Computed values

Formula; Symmetry; Method; Remark; Magnetic moment per atom [μB per atom]
tetragonal Th3Ge2; No. 127; DFT (r2SCAN); -; 0.00
antiperovskite Co3InN; -; DFT (r2SCAN); -; 0.66
MgCrP2O7; C2; r2SCAN+U; the magnetic order is undecided; 0.00
cubic LaRuSb; No. 198; DFT (r2SCAN); -; 0.00
tetragonal RbEu2F5; No. 140; DFT (PBE); -; 1.75
tetragonal MgFe2Ge2; No. 139; DFT (PBE); -; 0.70
Rb2Sr3O4; P-3m1; r2SCAN+U; -; 0.00
monoclinic LuBi(BO3)2; No. 4; DFT (r2SCAN); -; 0.00
rhombohedral Li7Rh6In3; No. 166; DFT (r2SCAN); -; 0.00
monoclinic K2HgI4; No. 4; r2SCAN+rVV10; -; 0.00
orthorhombic CsScO2; No. 64; DFT (PBE); -; 0.00
Li4PdO4; Pc; DFT (r2SCAN); -; 0.00
trigonal Li5CuS3; No. 156; hybrid DFT (HSE06); -; 0.00
monoclinic Na2(OH)2·H2O; No. 8; r2SCAN+D3; -; 0.00
orthorhombic Sr2Ge; Pnma; DFT (PBE); -; 0.00
monoclinic CuN2I2; No. 12; DFT (r2SCAN); -; 0.00